compound; space group; system; functional; remark; result
gas-phase dissociative ionization e⁻ + SiH3(OiPr) → SiH2(OiPr)⁺ + H + 2 e⁻; -; -; CCSD(T)//ωB97X-D3(BJ); not checked against measurements; 0 K thermochemical limit for the reaction 10.70 eV
Si; -; defect pair of a substitutional B impurity and interstitial Ni, overall spin moment 1 μB when the defect charge is 0, 0 μB when it is -1; DFT-r2SCAN; "other motions may carry the capture; the carrier changes its orbital on the way; one vibration describes it poorly; from an extrapolated curve; such barriers missed their lab check, and real ones can be far lower"; Marcus barrier height for electron trapping at the defect with charge 0 0.35 eV
tetragonal WSi2; I4/mmm; randomly distributed Ge_Si substitutional defects, 12.2 defects per 100 lattice sites, i.e. 18% of the Si sublattice; DFT-PBEsol; -; "crystallographic density Dx 10.4 g/cm³; ΔV/V0 vs. the defect-free crystal with equal site count (uncertainty ≥ 0.5 percentage points) 2.2 %"
bare Co(0001); -; "C atom (in C4H10Al; bonded to 2 H, C and Al; C-C 1.53 Å, C-Al 1.98 Å) of reacted AlEt3 (split into C4H10Al (on Co) and C2H5 (on Co)), coverage 1.19 per nm²"; r2SCAN ΔSCF on r2SCAN+rVV10 geometries; "not checked against measurements; other products may be lower; the hole is probably overscreened in this small cell"; "core-level C 1s binding-energy shift (relative to C bonded to 2 H, C and Al in gaseous AlEt3, after adding the adsorbate-free surface's work function) -0.84 eV; final-state (screening) part of the C 1s shift (relative to C bonded to 2 H, C and Al in gaseous AlEt3, after adding the adsorbate-free surface's work function) -1.94 eV"
amorphous SiO2 with 4.1×10¹⁴ OH/cm²; -; "reaction O-H* + HfCpCl3 → O-HfCl3* + CpH (HfCpCl3 = trichloro(cyclopentadienyl)hafnium) at a full inhibitor layer of bis(dimethylamino)dimethylsilane (bound by SiMe2(NMe2)2 + H* → SiC4H12N* + C2H7N; 2.1 per nm²), less one molecule per cell,, simulation cell cross-section 1.45 nm²"; rev-vdW-DF2//r2SCAN+rVV10; "not checked against measurements; one patch of a glass that a learned potential made; the reference layer relaxed to a lower form; the slab has a lower form"; "transition-state level, with the zero of energy at the separated reactants 0.94 eV; activation barrier from the adsorbed state 1.61 eV; transition-state energy difference between the inhibited and uninhibited surfaces (inhibited − uninhibited, each at its best site) 0.78 eV; reaction energy to the adsorbed products, relative to the separated reactants 0.26 eV; energy of the separated products relative to the separated reactants 0.09 eV"
aqueous species Cu(C3H3N2)2⁻; -; "linear, singlet, ligand bound by 2 ring N; ligand, in any protonation state: imidazole"; B3LYP-D4/C-PCM with no outer waters; -; "vibrational zero-point energy 316.2 kJ/mol; coordination number of copper 2"
amorphous mixed oxide of indium, gallium and zinc in the atomic proportions 2:1:2; -; O atom (bonded to 2 In and 2 Zn at 2.01 to 2.23 Å), non-defective cell, melt-quench realization 2; DFT-r2SCAN; "such values missed their lab check; a learned potential made the glass"; "C_Q (e²qQ/h) of ¹⁷O -3.10 MHz; quadrupole asymmetry parameter η 0.46"
bond scission in adsorbed CH4 yielding CH3* + H* on the Ni/Si termination of NiSi(010) (Miller indices for b < a < c); -; -; harmonic transition-state theory on rev-vdW-DF2; this method missed its lab check on barriers; "log10(kf/s⁻¹) at 200 °C -1.8; log10(kf/s⁻¹) at 300 °C 0.3; log10(kf/s⁻¹) at 400 °C 1.7; common logarithm of the rate constant of the back reaction in s⁻¹ per site, at 300 °C and unit coverages -2.2; log10 of the reactive sticking coefficient at 300 °C -11.2"
hexagonal Ti; P63/mmc; B interstitial migration; PBEsol on rescaled r2SCAN geometries; the same calculation in r2SCAN missed its lab check on diffusivities; "classical energy barrier to three-dimensional migration (no ZPE) 1.24 eV; 3D diffusion barrier with r2SCAN zero-point correction 1.20 eV"
interstitial H at the coincidence interface of Si-terminated CoSi2(111) with N-terminated wurtzite AlN(000-1); -; one solute atom per 1.10 nm², with AlN strained 0.7% and 0.7% to fit a 9:13 surface-cell match at 13.9° rotation; RPBE; "not checked against measurements; an idealized interface, with no sites tried inside the AlN"; minimum segregation energy over all sites, referenced to an interstitial site in bulk CoSi2 (negative = attractive) -1.29 eV
zinc blende Al0.75Sc0.25N doped with 4.17% Gd on the cation sites; -; cell and ions relaxed to zero stress, single Al34Sc12Gd2N48 SQS cell; DFT (LDA); not checked against measurements; lattice parameter a 4.494 Å
the aqueous cleavage of the Si-O bond of SiH-O at a corner of the cage Si4O6, whose other corners bear H (a cluster model of hydrogen silsesquioxane) by F⁻; -; 3 further explicit waters, etchant at 1 mol/L, associative path; PBE0-D3(BJ)/SMD//B3LYP-D4; "this method missed its lab check; no saddle was found, so a constrained structure stands in for it; in ωB97M-V/SMD it lies below a neighboring minimum, so is no barrier from that side"; free energy of the Si–F bond-forming transition state TS1 relative to the isolated reactants at 25 °C 39.8 kJ/mol
reaction NiCp(NO)(g) + 2 SiH3Cl(g) → NiSi2(s) + 5/2 C2H2(g) + 2 H2(g) + NO(g) + 2 HCl(g); -; -; ωB97M-V with measured sublimation enthalpies and rev-vdW-DF2's formation energy of the solid; this method missed its lab check; ΔrH(298 K) 4.37 eV
surface decomposition of AlI3* to AlI2* + I* on the Al termination of θ-CuAl2(001); -; -; rev-vdW-DF2; this method puts whole depositions too far uphill; reaction energy E_rxn, non-interacting separate adsorbates -0.12 eV
surface dissociation AlH(N(CH3)3)* → AlH* + N(CH3)3* on Al3Sc(111) with Al/Sc termination; -; -; r2SCAN+rVV10//rev-vdW-DF2; the same calculation in rev-vdW-DF2 missed its lab check; intrinsic activation energy of the surface step, from the adsorbed reactant 0.62 eV
amorphous-phase InGaZnO4; -; O atom (bonded to 2 In, 1 Ga and 1 Zn at 1.86 to 2.59 Å), non-defective cell, melt-quench realization 7; r2SCAN with semicore states; "such values missed their lab check; a learned potential made the glass"; C_Q (e²qQ/h) of ¹⁷O -2.27 MHz
wurtzite ZnO; P63mc; In on Zn's site next to a vacancy of Zn, charge +1, spin 1, about Cs symmetry, nucleus: O with 4 Zn at 1.95 to 1.98 Å, 3.01 Å from the atom with the most spin, mean of 2 alike; PBEsol on HSE06 geometries; -; "isotropic ¹⁷O hyperfine constant A_iso -0.95 MHz; ¹⁷O anisotropic HFCC A_aniso (A∥ = A_iso + 2A_aniso) -3.72 MHz; nuclear quadrupole coupling constant of ¹⁷O -0.51 MHz; atomic spin population (Voronoi partitioning) 0.048 electrons"
pristine W(110); -; "C atom (bonded to H and 2 C, and to 2 W of the surface; C-C 1.49 to 1.50 Å, C-surface W 2.23 to 2.48 Å; one of 2 alike) of intact adsorbed RuCp2, coverage 0.88 × 10¹⁴ cm⁻²"; PBEsol ΔSCF on r2SCAN+rVV10 geometries; "not checked against measurements; partly dissociated, with a bond stretched by over 18%"; chemical shift of the carbon 1s binding energy relative to C with one H, 2 C and one Ru as neighbours in ruthenocene vapour, with the surface's pre-adsorption work function added -0.87 eV
amorphous mixed oxide of indium, gallium and zinc in the atomic proportions 2:1:3; -; "Zn atom (bonded to 5 O; to 6 O without the defect; 2.48 Å from the defect) at interstitial H (charge +1; as a hydroxyl; nearest metals Zn at 2.5 Å, In at 2.7 Å, In at 2.7 Å, In at 2.7 Å and Zn at 2.9 Å)"; DFT-r2SCAN; "not checked against measurements; a learned potential made the glass; includes a lasting rearrangement of the glass; without the cell's charged background, about 0.2 eV higher per unit of positive charge; with the core hole its sign may differ"; "Zn 1s binding energy shift in the initial-state approximation, relative to the Zn mean in the pristine film -0.34 eV; initial-state Zn 1s core-level binding energy shift relative to the same atom in the defect-free structure 0.13 eV"
CHCHCHCHCHCHCCH/Cu(111); -; -; r2SCAN+rVV10//rev-vdW-DF2; the same calculation in rev-vdW-DF2 missed its lab check; ΔEf [CH4(g)/H2(g) reference] 11.18 eV
GaN; -; defect pair of Si substituting for Ga and interstitial H, lowest-energy structure taken separately for each charge; DFT-HSE06; "the pair may not be bound; not checked against measurements"; "(2+/0) thermodynamic transition level above the valence band edge 2.33 eV; dε(+2/0)/dP, referenced to the VBM -17 meV/GPa; pressure dependence of the (+2/0) level depth below EC, d(EC − ET)/dP 55 meV/GPa"
vitreous Na2Si2O5; -; reaction Na-O + H2O → Na-OH + H-O of one molecule with one Na-O bond, a single bond of length 2.48 Å selected for low TS energy, target Na bound to 4 O, departing O bound to 1 Si plus 3 Na at 96°, 120° and 121° from the bond; transition-state theory on r2SCAN+rVV10; "not checked against measurements; a learned potential made the glass; other bonds change too; may be several orders of magnitude too high; the search is unsure in glasses with a metal; leaves out any barrier to the bond's final parting; includes a lasting rearrangement of the glass; no tunnelling or back reaction"; base-10 logarithm of the per-bond reaction rate in s⁻¹ under equilibrium with the gas phase (p = 1 bar, T = 25 °C) 4.0
tetragonal Ta5As4; I4/m; r2SCAN-relaxed structure; r2SCAN+SOC; -; "resistivity–mean free path product for transport along a, constant-λ approximation 50.4 ×10⁻¹⁶ Ω m²; (ρ₀λ)_c, constant mean free path 24.3 ×10⁻¹⁶ Ω m²; constant-mean-free-path ρλ (harmonic mean over the three principal axes) 37.1 ×10⁻¹⁶ Ω m²"
Mo_1 on monolayer WS2; -; non-reacted adsorption configuration; DFT-PBEsol; the same calculation in r2SCAN+rVV10 missed its lab check; −E_ads, relative to the free atom (positive for stable adsorption) 1.51 eV
gaseous PbI2; -; name: lead diiodide; CCSD(T)//ωB97X-D3(BJ); "not checked against measurements; probably a little low, as the bonds to iodine come out too short"; "vertical electron affinity 1.68 eV; first VDE of the corresponding monoanion 1.97 eV"
gaseous Ir(allyl); -; name: (allyl)iridium; ωB97M-V without VV10//ωB97X-D3(BJ); not checked against measurements; static isotropic electronic polarizability α_iso 11.1 Å³
the aqueous cleavage of the Si-O bond of SiH(OSiH3)2-OSiH3 (a cluster model of hydrogen silsesquioxane) by HF with H3O⁺; -; 3 further explicit waters, etchant at 1 mol/L, its parts already together, associative path; PBE0-D3(BJ)/SMD//B3LYP-D4; this method missed its lab check; "Gibbs energy change ΔG for forming the prereaction complex from the separated reactants at 25 °C 35.1 kJ/mol; G(TS1) − ΣG(isolated reactants) at 25 °C (Si–F bond formation and 3 H transfers) 80.3 kJ/mol; Gibbs free energy of the first intermediate (adduct) relative to the separated reactants at 25 °C 56.9 kJ/mol; G_rel of intermediate 2 (adduct, 25 °C, reference: reactants at infinite separation) 58.1 kJ/mol; Gibbs free energy of the product complex relative to the separated reactants at 25 °C 25.5 kJ/mol"
cubic Pt; Fm-3m; S substituting for Pt at the (111) coherent twin boundary; DFT-r2SCAN; "this method missed its lab check; a lower structure may be missing"; change in fault energy per 1% of sites, estimated for a dilute random solid solution -8.5 mJ/m²
an isolated pair of neutral Sr and Y atoms; -; lowest electronic state found, relative to the separate atoms; scalar-relativistic Hartree-Fock; not checked against measurements; "V(r = 0.3 Å) 9332.2 eV; V(r = 0.35 Å) 6223.6 eV; V(r = 0.4 Å) 4357.2 eV; V(r = 0.45 Å) 3194.1 eV; V(r = 0.5 Å) 2301.6 eV; V(r = 0.6 Å) 1248.5 eV"
free-standing (110)-cut membrane of rutile-structured GeO2 (P42/mnm) comprising 4 cationic layers; -; 2×1 slab, coverage of 1 H2O per 36 Å² on each face; r2SCAN on r2SCAN+rVV10 geometries; "not checked against measurements; sensitive to the arrangement of H"; size of the vacuum-level shift from one face to the other 0.00 eV
aqueous cleavage of the Si-Cl bond of Si(OSiH3)3-Cl (a cluster model of SiO2 with leftover Cl) by water (helped by HF); -; associative pathway, 3 additional explicit waters, etchant concentration 1 mol/L; ωB97M-V/SMD//B3LYP-D4; this method missed its lab check; "reactant complex (RC) electronic energy relative to infinitely separated reactants -33.1 kJ/mol; electronic energy of TS1 (Si–O bond formation) relative to the isolated reactants -19.8 kJ/mol; electronic energy of the adduct intermediate relative to the separated reactants -30.2 kJ/mol; relative electronic energy of transition state 2 (Si-Cl scission and H transfer, separated reactants as zero) -30.0 kJ/mol; electronic energy of the exit-channel complex relative to the separated-reactant asymptote -73.9 kJ/mol"
wz-Al0.67Sc0.33N with a cation-site La concentration of 16.7%; -; cell and ions relaxed to zero stress, single Al24Sc16La8N48 SQS cell; DFT-HSE06; the same calculation in r2SCAN+rVV10 missed its lab check; "ε∞ perpendicular to c 5.41; ion-clamped dielectric constant parallel to c 5.52"